Simulation summary

We ran G₀W₀@r²SCAN on KNi3S3 in No. 176 and found that its inelastic mean free path of electrons at 5 eV by G0W0 is 1.2 nm, its lifetime of holes at 2 eV by G0W0 is 3.3 fs and its inelastic mean free path of holes at 2 eV by G0W0 is 0.2 nm.
When Y4O4S3 in No. 8 is calculated with r²SCAN with independent particles and HSE06's gap, at 589 nm, the birefringence at 589 nm, if that lies below the direct gap is 0.758 and the refractive index at 589 nm, if that lies below the direct gap is 2.46.
We ran r²SCAN+rVV10 on WRu2 in No. 141 and found that its bulk modulus is 336 GPa.
When YSn2 in Cmcm is calculated with r²SCAN, for the best-conducting or the mean polarisation (remark: above a zero of ε1 at 2.46 eV that is too damped to count), the energy of the lowest plasmon for the best-conducting or the mean polarisation is 14.00 eV.
We ran Eliashberg theory (on r²SCAN's linear response, with PBEsol's spin-orbit correction) on Sn2Se3 in No. 164 and found that its coherence length without defects in r2SCAN, with any correction for spin-orbit coupling is 131 nm, its product of λ and the phonons' mean square energy in r2SCAN, with any correction for spin-orbit coupling is 81 meV² and its logarithmic mean energy of the phonons that couple in r2SCAN, with any correction for spin-orbit coupling is 8.2 meV.
When CaLaAgF6 in No. 143 is calculated with hybrid DFT (HSE06), the theoretical band gap is 5.51 eV.
When Cs2Mg3SnP4 in Cm is calculated with HSEsol, the electronic permittivity is 6.52, the lowest optical vibration at Γ is 45 cm⁻¹ and the highest vibration at Γ, with the longitudinal shift is 389 cm⁻¹.
When In2Se5 in No. 15 is calculated with HSE06+D3, the theoretical least direct gap is 1.90 eV, the theoretical band gap with spin-orbit coupling is 1.87 eV, the density is 5.68 g/cm³ and the energy above competing phases is 16 meV/atom.